First-principles data

At the HSE06 level, a neutral vacancy on the Ti sublattice (V_Ti) (15-fold site) in Ti₃Fe [Cmcm] (24 atoms/cell) shows an average DOS within approximately ±0.4 eV of the Fermi level of 0.746 states/eV per atom. According to r2SCAN+rVV10+SOC, N-site Se (Se_N) (site 2 of 5) in Hf₃ZrTiN₅ [R3m] (1/20 substitution) has an average DOS within approximately ±0.4 eV of the Fermi level of 0.328 states/eV per atom. According to WC, Cr-site Mo (Mo_Cr) (site 2 of 4) in Ta₃Cr₈Ga [P3m1] (1/24 substitution) (remark: doubtful: it includes the strain energy of another functional's geometry) has a substitution energy of 0.37 eV. According to PBEsol, the (101̄0) face of Y₂SnC [P6₃/mmc] (6.2 Å thick film) has a surface energy per unit area of 1.31 J/m^2. According to HISS, a neutral B interstitial (Bᵢ) in ScNbB₃ [Cmcm] (50 atoms/cell) has an average DOS within approximately ±0.4 eV of the Fermi level of 0.215 states/eV per atom. According to GAM, Si-site Ga (Ga_Si) in HfNi₄Si₂ [P4₂/mnm] (1/8 substitution) has an average DOS within approximately ±0.4 eV of the Fermi level of 0.760 states/eV per atom. At the r2SCAN level, a neutral W-on-Ta antisite (W_Ta) in TaWSSe₃ [P3̄m1] (36-atom supercell, referenced to the pure elements) (remark: doubtful: it includes the strain energy of another functional's geometry) shows a formation energy of 0.81 eV. According to HSE06+D3(BJ), Te-site Sb (Sb_Te) in HfVS₂Te₂ [P2/m] (1/8 substitution) has an average DOS within approximately ±0.4 eV of the Fermi level of 0.281 states/eV per atom, a spin polarisation in the vicinity of the Fermi level of 28.52 %, a M_tot per cell of 6.188 Bohr magnetons and a largest single-site spin moment (m_max) of 1.742 Bohr magnetons. At the r2SCAN level, ZnCd3O8 [R-3] (remark: doubtful: it includes the strain energy of another functional's geometry) shows an energy of mixing ΔE_mix (reference states: ZnO₂ and CdO₂, both in space group Pa3̄) of 18.15 meV per atom. According to r2SCAN, Ga-site Si (Si_Ga) (12-fold site) in Y₄PtGa₁₂ [Im3̄m] (1/24 substitution) has a length of lattice vector a of 8.565 Å, an average distance from the dopant site to its 12 nearest neighbors of 2.928 Å and a ΔV/V (per-atom volumes) of -0.246 %. At the HSE03 level, the (010) surface of KCaBrI2 [P21/m] (6.9 Å film) shows an electron affinity of 2.33 eV. According to rev-vdW-DF2, a neutral vacancy on the S sublattice (V_S) (site 4 of 4) in CdHgZnS₃ [P1] (24-atom supercell, referenced to the pure elements) has a formation energy of 2.44 eV. According to r2SCAN, TaW₇ [R3̄m] has a length of lattice vector a of 9.002 Å and a c of 11.03 Å. At the PBEsol level, the (100) face of TiTa₂NbC₄ [I4̄m2] (8.8 Å thick film) shows a surface energy per unit area of 1.77 J/m^2. According to PBEsol, Te-site Cl (Cl_Te) (site 3 of 3) in La₆GeTe₅ [C2/m] (1/15 substitution) has a substitution energy of 0.03 eV. At the HSE06 level, a neutral Ba interstitial (Baᵢ) in BaPtGa [P2₁3] (24-atom supercell, referenced to the pure elements) (remark: doubtful: it includes the strain energy of another functional's geometry) shows a formation energy of 2.31 eV.